With DFT (r2SCAN), we obtain for PdCa2 in I4/mmm an E_form of -0.5 eV per atom.

With DFT (r2SCAN), we obtain for Sn2CuTl3S6 in P63 an E_form of -0.5 eV per atom.

Calculations on TiCu4Te4 in P-43m with hybrid DFT (HSE06) yield an E_form of -0.4 eV per atom.

Calculations on ThYSe4 in P4mm with optB86b-vdW yield an E_form of -1.6 eV per atom.

Calculations on Sn4TeSe7 in P3m1 with r2SCAN+rVV10 yield an E_form of -0.4 eV per atom.

Calculations on Nb4AsPTe4 in P-3m1 with r2SCAN+rVV10 yield an E_form of -0.6 eV per atom.

Calculations on SrZn2As2 in I4/mmm (no spin) with DFT (r2SCAN) yield an E_form of -0.7 eV per atom.

Calculations on Bi2Ta in C2/m with DFT (r2SCAN) yield an E_form of 0.2 eV per atom.

Calculations on BiTlS2 in Fd-3m with DFT (r2SCAN) yield an E_form of -0.5 eV per atom.

With DFT (r2SCAN), we obtain for CaPb4P3O13H in P63 an E_form of -2.2 eV per atom.

Calculations on NaTiO5P in Cc with PBE0 yield an E_form of -2.7 eV per atom.

With r2SCAN+rVV10, we obtain for Pb2CsClF4 in R-3m an E_form of -2.4 eV per atom.

With DFT (r2SCAN), we obtain for ScZr2Zn in P4/mmm an E_form of -0.1 eV per atom.

Calculations on LiBF4 in P21 with DFT (r2SCAN) yield an E_form of -3.2 eV per atom. Measurements on LiBF4 (P3121) find a formation enthalpy of -1876 kJ/mol (298 K).

Calculations on MgAuO2 in R-3m with DFT (r2SCAN) yield an E_form of -1.5 eV per atom.

Calculations on Al3Rh4Mg in P4/mmm with DFT (r2SCAN) yield an E_form of -1.1 eV per atom.